Computed values

[DFT-LDA] SnPO3F [P2_1/c, no. 14], sheet, 2 monolayers: ionization potential = 6.8 eV
[HSE06+D3] 12H-CdI2 [P-3m1], sheet, 2 layers: ionization potential = 7.0 eV
[DFT (PBEsol)] Si2CGe [C2, no. 5], (1 0 0) slab, film 6.9 angstroms in thickness: ionization potential = 4.9 eV
[LAK] SrPb2Te3 [P-3m1, no. 164], (11-20) slab, film 11.5 angstroms in thickness: ionization potential = 4.5 eV
[r2SCAN meta-GGA] PbVAsO6 [P312, no. 149], (11-20) slab, film 5.0 angstroms in thickness: ionization potential = 8.1 eV
[HLE17] InGaSb2 [Pmn2_1, no. 31], (1 1 0) slab, film 8.7 angstroms in thickness: ionization potential = 5.6 eV
[HSE06 hybrid DFT] FrK2NbO4 [I-42m], (100) surface, 13.0 Å film: ionization potential = 6.3 eV
[HSE06 hybrid DFT] ScGaN2 [C2/m], (010) surface, 7.7 Å film (remark: doubtful: the cell's symmetry or starting geometry may have kept it from a lower structure): ionization potential = 4.6 eV
[r2SCAN meta-GGA] KTlCu2Cl4 [I222, no. 23], (0 1 0) slab, film 14.7 angstroms in thickness: ionization potential = 5.9 eV
[r2SCAN+D3(BJ)-ATM] Rb2VF2Cl4 [C2/m, no. 12], (1 1 0) slab, film 22.4 angstroms in thickness: ionization potential = 6.3 eV
[HSE12] In5As2Sb3 [Cm, no. 8], (0 1 0) slab, film 4.5 angstroms in thickness: ionization potential = 5.4 eV
[HSE12s] Cs2PdS2 [Immm, no. 71], (0 1 0) slab, film 14.7 angstroms in thickness: ionization potential = 4.4 eV
[HSEsol] Ba2SrS3 [P-3m1, no. 164], (10-10) slab, film 3.8 angstroms in thickness: ionization potential = 4.0 eV
[HSE12s] MoTlOCl4 [C2], sheet, 1 layer: ionization potential = 7.5 eV
[r2SCAN+rVV10] SnTe [Pnma, no. 62], sheet, 1-layer slab: ionization potential = 4.2 eV
[r2SCAN+SOC] Li2SrSnSe4 [I-42m, no. 121], (1 0 0) slab, film 10.5 angstroms in thickness: ionization potential = 6.4 eV